DFT results

| Compound | Space group | Functional | Result | expt. |
|---|---|---|---|---|
| ZrAuIn | F-43m | r2SCAN meta-GGA | density ρ 9.90 g/cm^3; energy relative to competing phases -75 meV atom⁻¹; crystal binding energy relative to isolated atoms 4.45 eV atom⁻¹ | - |
| sodium trititanate | P2₁/m | r2SCAN+U | density ρ 3.44 g/cm^3; energy relative to competing phases 11 meV atom⁻¹ | density 3.425 g/cm³ (298 K) |
| PbZrS₃ | Pnma | r2SCAN+rVV10 | density ρ 5.65 g/cm^3; crystal binding energy relative to isolated atoms 4.99 eV atom⁻¹ | - |
| LiPdH | P4/mmm | r2SCAN meta-GGA | density ρ 6.27 g/cm^3; energy relative to competing phases 17 meV atom⁻¹; crystal binding energy relative to isolated atoms 3.07 eV atom⁻¹; total DOS at the Fermi energy 0.14 per eV per atom | - |
| BaPbAl₄O₈ | Pm | r2SCAN meta-GGA | density ρ 4.76 g/cm^3; energy relative to competing phases 19 meV atom⁻¹; crystal binding energy relative to isolated atoms 6.01 eV atom⁻¹ | - |
| SiPF₇ | P2₁3 | r2SCAN+rVV10 | density ρ 2.45 g/cm^3; energy relative to competing phases 20 meV atom⁻¹; crystal binding energy relative to isolated atoms 4.62 eV atom⁻¹ | - |
| NaLu3Si2O9 | P21/c | r2SCAN meta-GGA | density ρ 6.52 g/cm^3; energy relative to competing phases 47 meV atom⁻¹; crystal binding energy relative to isolated atoms 6.64 eV atom⁻¹ | - |
| Ca3Y9Al18CrSiO48 | P1 | r2SCAN+U | density ρ 4.32 g/cm^3; energy relative to competing phases 21 meV atom⁻¹ | - |
| Ba₄Pd₃Si₁₆As₄ | P4̄3n | r2SCAN meta-GGA | density ρ 4.71 g/cm^3; energy relative to competing phases 153 meV atom⁻¹; crystal binding energy relative to isolated atoms 4.32 eV atom⁻¹ | - |
| WSiTe | P4/nmm | r2SCAN+D4 | density ρ 9.52 g/cm^3; energy relative to competing phases 188 meV atom⁻¹; total DOS at the Fermi energy 0.35 per eV per atom | - |
| SrV₁₀O₁₅ | Cmce | r2SCAN+U | density ρ 5.00 g/cm^3; energy relative to competing phases -17 meV atom⁻¹ | - |
| Fe₃Co | P4/mmm | r2SCAN meta-GGA | density ρ 8.21 g/cm^3; energy relative to competing phases 5 meV atom⁻¹; crystal binding energy relative to isolated atoms 4.81 eV atom⁻¹; total DOS at the Fermi energy 0.31 per eV per atom | - |